Calculated properties

## TaNbN2 in P-6m2
PBE results
density of states within about 0.4 eV of the Fermi level: 0.192 states/eV per atom

## silver subfluoride (Ag2F) in P-3m1
PBE results
density of states within about 0.4 eV of the Fermi level: 0.125 states/eV per atom

## AlGaAs2 in P4/mmm
LDA results
density of states within about 0.4 eV of the Fermi level: 0.438 states/eV per atom

## NaAu2 in Fd-3m, neutral Na-on-Au antisite, 24-atom cell
PBEsol results
density of states within about 0.4 eV of the Fermi level: 0.254 states/eV per atom